DFT results

HfPtS2Se2 (P3m1) was studied in GW (G₀W₀@r2SCAN), where its computed VBM–CBM gap equals 1.23 eV.